Calculated properties

- PbSb2O6-type strontium metaantimonate: PBE formation enthalpy -1.9 eV/atom
- Ca2PbWO6 (#15): r²SCAN+U formation enthalpy -2.6 eV/atom